{"formula": "hafnium-doped GaAs (F-43m) with a dopant concentration of 6.9×10²⁰ atoms/cm³ (3.12% of the gallium replaced)", "case": "neutral dopants in a periodic supercell, undoped r2SCAN lattice parameters, without SOC", "xc": "DFT (r2SCAN)", "remark": "not checked against measurements; one dopant per cell can't show mixed charge states; dopant states pin the Fermi level, so the carrier count is an estimate", "free-electron density normalized to the dopant density (n/N_dop)": 0.03}